Computed values

We ran DFT (PBE) on Cl substituting for S in a sheet of TiSnSSe3 (1 in 6) and found that its substitution energy is -1.30 eV.
When Nb_Sn in trigonal ZrSnTe₄ (space group P3̄m1) (1 out of 4) is calculated with PET-MAD-S 1.6 (machine-learned potential) (remark: doubtful: it includes the strain energy of another functional's geometry), the substitution energy is -1.29 eV.
We ran optB88-vdW on Pt_Ni in B20 NiSi (1 out of 16) (remark: doubtful: it includes the strain energy of another functional's geometry) and found that its substitution energy is 0.34 eV.
We ran r2SCAN meta-GGA on Au_Ag (next to 12 Ag) in cubic LiAg₇ (space group Fm3̄m) (1 out of 28) and found that its substitution energy is -0.24 eV.
When B_Si (site 2 of 2) in orthorhombic ordered Ge₀.₂₅Si₀.₇₅O₂ (space group Cmmm) (1 out of 6) is calculated with DFT-LDA (remark: doubtful: it includes the strain energy of another functional's geometry), the substitution energy is 5.07 eV.
We ran DFT-LDA on In_Ge (site 1 of 2) in monoclinic GeSi₂N₄ (space group Pm) (1 out of 4) (remark: doubtful: it includes the strain energy of another functional's geometry) and found that its substitution energy is 3.19 eV.
We ran PET-MAD-S 1.6 (machine-learned potential) on Ge substituting for As (site 1 of 4) in In2AsSb (space group P4mm) (1 in 8) and found that its substitution energy is 0.55 eV.
We ran DFT (PBE) on Si_Ga (site 1 of 3) in trigonal Ga₃Al₃P₂As₄ (space group P3m1) (1 out of 9) (remark: doubtful: it includes the strain energy of another functional's geometry) and found that its substitution energy is 1.25 eV.
When Tl_Sn in tetragonal Pb₃SnS₄ (space group P4/mmm) (1 out of 4) is calculated with DFT (PBE) (remark: doubtful: it includes the strain energy of another functional's geometry), the substitution energy is 0.29 eV.
When Li substituting for Cu in RhCuAl4 (space group I422) (1 in 4) is calculated with DFT (PBE) (remark: doubtful: it includes the strain energy of another functional's geometry), the substitution energy is 0.51 eV.
We ran MACE-MPA-0+D3(BJ) (machine-learned potential) on Se_N (site 2 of 4) in trigonal ordered Ga₂.₅Al₀.₅N₂As (space group P3m1) (1 out of 12) and found that its substitution energy is 0.45 eV.
We ran MACE-MPA-0 (machine-learned potential) on K substituting for La (8-fold site) in La5Pb3 (space group P63/mcm) (1 in 20) and found that its substitution energy is 1.18 eV.
When Sn substituting for Al (site 1 of 2) in InAl2P3 (space group P3m1) (1 in 8) is calculated with DFT (PBEsol), the substitution energy is 1.73 eV.
We ran PBEsol+D3 on Sb_Sn in rhombohedral KRbSn₂O₃ (space group R3̄m) (1 out of 8) (remark: doubtful: it includes the strain energy of another functional's geometry) and found that its substitution energy is 1.42 eV.
We ran DFT (PBEsol) on Cd substituting for Al (site 2 of 2) in InAlN2 (space group P3m1) (1 in 8) and found that its substitution energy is 4.70 eV.
We ran MACE-MPA-0 (machine-learned potential) on Fe_Ni in tetragonal CoNiSn₄ (space group P4/mmm) (1 out of 4) and found that its substitution energy is 0.82 eV.